LiPd in P-6m2 (r2SCAN structure) was studied in r2SCAN + spin-orbit coupling + Boltzmann transport with a constant mean free path (remark: the same calculation in r2SCAN missed its lab check; so anisotropic that a polycrystal's value can lie far from the mean), where its ordinary RH (B ∥ a, B → 0, 295 K) equals -2.34 ×10⁻¹⁰ m³/C, its initial slope dρ_H/dB of the ordinary Hall resistivity at 295 K for B ∥ c (negative if electron-like) equals -0.596 ×10⁻¹⁰ m³/C and its ordinary RH at 295 K (low-field limit, directional average, negative if electron-like) equals -1.76 ×10⁻¹⁰ m³/C.

Within DFT-r2SCAN, V_O defect in the interface region of a-HfO2 on a-InGa3Zn2O8 (0.1 Å into the amorphous HfO2 from interface 2, total charge +2, reaction: H in the O vacancy + H on a nearby anion → the vacancy + H2) (remark: one path at one site in one model; the reactants have a lower arrangement; not checked against measurements) is found to have a forward barrier height of 0.67 eV and a ΔE = E_final − E_initial of 0.45 eV.

Within HSE06 on r2SCAN geometries, an O atom (bonded to 2 In and 1 Ga; 2.52 Å from the defect) at interstitial H (charge -1; as H on metal; nearest metals In at 1.9 Å, In at 2.0 Å, Ga at 2.8 Å, Ga at 3.2 Å and In at 3.4 Å) in amorphous oxide of In and Ga in the atomic ratio 3:1 (remark: such values missed their lab check; a learned potential made the glass; usually not the lowest form at this charge) is found to have a C_Q (e²qQ/h) of ¹⁷O of 5.33 MHz.

Within LAK on r2SCAN geometries, an In atom (bonded to 6 O; 2.78 Å from the defect) at an O vacancy holding one H (charge -1; as H on metal; the missing O was bonded to 3 In and 1 Ga; nearest metals Ga at 1.6 Å, In at 2.2 Å, In at 2.4 Å, In at 2.5 Å and Ga at 3.4 Å) in amorphous InGaZnO_x (In/Ga/Zn molar ratio 2/1/2) (remark: such values missed their lab check, which had only other elements; a learned potential made the glass; it may ionize in a larger cell; metals trap two of the electrons, and in HSE06 such forms are almost never as stable as charge +1; includes a lasting rearrangement of the glass) is found to have a ¹¹⁵In NMR quadrupolar coupling parameter C_Q of -207 MHz.

A N-for-O substitution in β-gallium oxide (in its lowest form at each charge) was studied in DFT-HSE06 (remark: the supercell may bias an open shell's anisotropy; not checked against measurements), where its rate of change of formation energy with (001) in-plane biaxial tensile strain at charge 0 equals -66 meV/% and its formation energy change per unit tensile strain under [100] uniaxial stress, defect charge 0 equals -18 meV/%.

A free-standing 0.99 nm thick (0001) film of Co (cobalt) in P6_3/mmc (5 atomic layers, 300 K, current along [11-20]) was studied in DFT-PBEsol (remark: not checked against measurements; a lower magnetic state may have been missed), where its conductance per unit width in the ballistic limit (Fermi energy shifted by -0.2 eV) equals 15.9 G₀/nm, its conductance per unit width in the ballistic limit (Fermi energy shifted by -0.1 eV) equals 16.6 G₀/nm, its conductance per unit width in the ballistic limit (Fermi energy shifted by +0.1 eV) equals 15.8 G₀/nm and its conductance per unit width in the ballistic limit (Fermi energy shifted by +0.2 eV) equals 16.2 G₀/nm.

Within harmonic transition-state theory on rev-vdW-DF2, MoO(OH)(a) → MoO(a) + OH(a) on the molybdenum (111) surface (remark: this method missed its lab check on barriers; no saddle was found on the path) is found to have a log10 of the forward rate constant in s⁻¹ at 200 °C of 7.6, a log10 of the forward rate constant in s⁻¹ at 300 °C of 8.9, a log10 of the forward rate constant in s⁻¹ at 400 °C of 9.9 and a common logarithm of the rate constant of the back reaction in s⁻¹ per site, at 300 °C and unit coverages of 11.7.

Within RPBE//r2SCAN+rVV10, the etch step *ReCl + *Cl → ReCl2(g) (the Re is an adatom, and takes Cl from the terrace) on Re(0001) with 1.0 Cl/nm² on the terrace (1.05 nm² cell) (remark: not checked against measurements; the open-shell product is less sure) is found to have a ΔE_rxn including desorption of the products of 4.79 eV and a product desorption energy of 4.48 eV.